DFT-PBEsol predicts that RbNi2P4 (101) (space group #139) (no spin) has a specific surface energy of 0.7 J m-2.

r2SCAN+rVV10 gives CaMg26O27 (100) (space group #225) (another cut) a specific surface energy of 1.3 J m-2.

DFT (r2SCAN) predicts that the (100) surface of PtN2 (space group Pa-3) has a specific surface energy of 2.4 J m-2.

r2SCAN+rVV10 predicts that Bi3V2Br4 (11-2) (space group #2) (remark: perhaps lowered by a distortion) has a specific surface energy of 0.4 J m-2.

r2SCAN+rVV10 predicts that CsCl-type RhIn (110) (space group #221) has a specific surface energy of 1.5 J m-2.

r2SCAN+rVV10 gives MoRe16OsAs42 (201) (space group #8) a specific surface energy of 1.3 J m-2.

DFT (r2SCAN) predicts that Mo25As19 (20-1) (space group #8) has a specific surface energy of 1.0 J m-2.

r2SCAN+rVV10 gives Tl2HfO3 (102) (space group #62) a specific surface energy of 0.4 J m-2.